Computed values

Within r2SCAN, the (010) face of orthorhombic Zr6ReZn5 [Cmmm, orthorhombic] is found to have a specific surface energy of 1.77 J m⁻².
The (10-10) face of trigonal AlTaN2 [P3m1, trigonal] was studied in r2SCAN, where its specific surface energy equals 2.16 J m⁻².
Within r2SCAN+rVV10, the (111) face of monoclinic Pt4CuAg3 [P2/m, monoclinic] is found to have a specific surface energy of 1.74 J m⁻².
The (20-1) face of monoclinic FeSb8(BF4)7F36 [Pm, monoclinic] was studied in r2SCAN+rVV10 (remark: perhaps lowered by a distortion), where its specific surface energy equals 0.13 J m⁻².
The (0001) surface of BaCa7Mn15BeP16 [P3m1] was studied in r2SCAN, where its specific surface energy equals 1.47 J m⁻².
The (121) face of orthorhombic Sr2SiO4 (distrontium silicate) [Pnma, orthorhombic] was studied in r2SCAN, where its specific surface energy equals 1.05 J m⁻².
Within r2SCAN+rVV10, the (1-10) face of triclinic Bi3B4Br5 [P1, triclinic] (remark: perhaps lowered by a distortion) is found to have a specific surface energy of 0.19 J m⁻².
The (114) surface of HfZrO4 [I41/a] was studied in r2SCAN, where its specific surface energy equals 1.27 J m⁻².
Within r2SCAN+rVV10, the (211) face of cubic RaTaO3 [Pm-3m, cubic] is found to have a specific surface energy of 1.64 J m⁻².
The (010) surface of FeSiP6 [C2/m] (no spin) was studied in r2SCAN, where its specific surface energy equals 1.14 J m⁻².
Within r2SCAN, the (0001) face of trigonal Pd2Ti4N3 [P-3m1, trigonal] is found to have a specific surface energy of 1.05 J m⁻².
The (20-1) surface of Ca9Y2O12 [C2/m] was studied in r2SCAN, where its specific surface energy equals 1.31 J m⁻².
The (10-12) face of trigonal LiTa2S6 [P-31m, trigonal] was studied in r2SCAN+D4, where its specific surface energy equals 0.17 J m⁻².
The (011) surface of BaNiIr [Imma] was studied in r2SCAN, where its specific surface energy equals 0.34 J m⁻².
Within PBEsol, the (112) surface of Ti2Fe4GeSi [P4/mmm] (no spin) is found to have a specific surface energy of 2.79 J m⁻².
The (001) face of tetragonal Ti3V2Re4Pd [P4/mmm, tetragonal] was studied in r2SCAN, where its specific surface energy equals 3.13 J m⁻².
Within r2SCAN, the (01-12) surface of TiVMo [P3m1] is found to have a specific surface energy of 2.52 J m⁻².
The (10-11) face of rhombohedral CoGa4 [R-3m, rhombohedral] (NSP calculation) was studied in r2SCAN, where its specific surface energy equals 0.64 J m⁻².
The (201) face of cubic BaCuAl [P213, cubic] was studied in r2SCAN, where its specific surface energy equals 0.77 J m⁻².
Within PBEsol, the (101) face of monoclinic LuZrCo2Si2 [P21/m, monoclinic] (NSP calculation) is found to have a specific surface energy of 1.75 J m⁻².
The (102) face of monoclinic PdPt3Pb4 [P21/m, monoclinic] was studied in r2SCAN, where its specific surface energy equals 0.65 J m⁻².
The (111) face of orthorhombic Zr3CCl8 [Fmmm, orthorhombic] was studied in r2SCAN (remark: perhaps lowered by a distortion), where its specific surface energy equals 0.01 J m⁻².
Within r2SCAN, the (20-1) face of monoclinic ordered Ni4In1.5Ga0.5N [P21/m, monoclinic] (NSP calculation) is found to have a specific surface energy of 1.23 J m⁻².
The (01-11) face of trigonal Y2C (yttrium hypocarbide) [P-3m1, trigonal] was studied in r2SCAN, where its specific surface energy equals 0.97 J m⁻².
Within r2SCAN, the (110) surface of NaSr7Ge8O24 [Pm-3m] is found to have a specific surface energy of 1.16 J m⁻².
The (11-23) surface of PdXe35 [P-6m2] was studied in r2SCAN+rVV10 (remark: perhaps lowered by a distortion), where its specific surface energy equals 0.04 J m⁻².
The (10-1) face of monoclinic Si5O2N2 [P21, monoclinic] was studied in r2SCAN, where its specific surface energy equals 1.36 J m⁻².
The (0001) face of rhombohedral GaAlO3 [R-3, rhombohedral] was studied in r2SCAN, where its specific surface energy equals 1.25 J m⁻².
Within r2SCAN, the (10-10) face of hexagonal K2Si4O9 (potassium tetrasilicate) [P63/m, hexagonal] is found to have a specific surface energy of 1.50 J m⁻².
Within r2SCAN, the (211) face of tetragonal LaMg2Zn4 [I4/mmm, tetragonal] is found to have a specific surface energy of 0.96 J m⁻².
The (210) face of tetragonal Lu5Ir4Ge10 [P4/mbm, tetragonal] was studied in r2SCAN, where its specific surface energy equals 1.39 J m⁻².
The (001) face of monoclinic CuIn2VSe4 [C2, monoclinic] was studied in r2SCAN+rVV10, where its specific surface energy equals 0.21 J m⁻².